{"formula": "InAl2C (indium aluminum carbide)", "sg": "P63/mmc", "case": "at 6 GPa", "xc": "optB88-vdW", "density of states within about 0.2 eV of the Fermi level [states/eV per atom]": 0.134}
{"formula": "Y6ScAlN8", "sg": "P2/m", "xc": "SevenNet-l3i5 (machine-learned potential)", "volume [Å³ per atom]": 14}
{"formula": "SnPt2S3Se3", "sg": "P3m1", "case": "-1.6% biaxial strain in the (0001) plane", "xc": "HSE06+D3", "lattice constant a [Å]": 3.586, "lattice constant c [Å]": 17.11, "density [g/cm³]": 7.338, "mean distance to the nearest neighbour [Å]": 2.480, "shortest distance from Sn to its first shell of neighbours [Å]": 2.638, "longest distance from Sn to its first shell of neighbours [Å]": 2.642}
{"formula": "Nb-Cr-Ru compound Nb2CrRu", "sg": "Fm-3m", "xc": "PBEsol+SOC", "remark": "doubtful", "mean Fermi velocity [10⁵ m/s]": 3.385}
{"formula": "LuCr2AlO6", "sg": "R3", "xc": "r²SCAN", "shear modulus (Hill average) [GPa]": 105.2, "Young's modulus (Hill average) [GPa]": 271.5, "elastic constant C11 [GPa]": 368.1, "elastic constant C12 [GPa]": 172.2, "elastic constant C13 [GPa]": 141.6, "elastic constant C33 [GPa]": 306.6}
{"formula": "tetragonal molybdenum dioxide", "case": "-1.5% biaxial strain in the (110) plane", "xc": "HSE06", "magnetic moment [μB per atom]": 0.7}
{"formula": "Mg3LuAl2N3O3", "sg": "C2/m", "xc": "PBEsol", "volume [Å³ per atom]": 10}
{"formula": "vanadium ditelluride (VTe2)", "sg": "P63mc", "case": "+0.75% biaxial strain in the (0001) plane", "xc": "HSE06", "largest spin moment on one atom [μB]": 1.802}
{"formula": "Co5Ni3Pt2", "sg": "Amm2", "xc": "r²SCAN", "density of states within about 0.2 eV of the Fermi level [states/eV per atom]": 0.879, "spin polarisation near the Fermi level [%]": -68.06, "largest spin moment on one atom [μB]": 2.092}
{"formula": "C7H8O2Te", "sg": "P-1", "case": "at 4 GPa", "xc": "r²SCAN+D3(BJ)", "remark": "doubtful: two programs disagree under rVV10", "hole mass (harmonic mean over directions) [m_e]": 1.335}
{"formula": "W-Cu compound W6Cu7", "sg": "R-3m", "xc": "PBEsol", "density [g/cm³]": 15.13, "mean distance to the nearest neighbour [Å]": 2.475, "lattice constant a [Å]": 4.778, "lattice constant c [Å]": 25.79, "mean distance from the Cu site to its first shell of neighbours [Å]": 2.577}
{"formula": "W2Cr3N5 (tungsten chromium nitride)", "sg": "P-6m2", "xc": "LDA", "remark": "doubtful: it includes the strain energy of another functional's geometry", "formation energy [eV per atom]": -1.0}
{"formula": "Be4FeSi (beryllium iron silicide)", "sg": "F-43m", "xc": "PET-OMat-S (machine-learned potential)", "bulk modulus [GPa]": 167}
{"formula": "1T-tungsten disulfide", "xc": "LDA (VWN)", "remark": "doubtful: it includes the strain energy of another functional's geometry", "energy relative to the trigonal prismatic (2H) structure [meV/atom]": 303.6}
{"formula": "Ta-W compound Ta5W3", "sg": "R32", "xc": "PBEsol", "volume [Å³ per atom]": 17}
{"formula": "Sr4PSbICl", "sg": "P-1", "case": "P-1 order", "xc": "HSE06", "remark": "doubtful: it includes the strain energy of another functional's geometry", "energy relative to the P2/m order [meV/atom]": -7.195}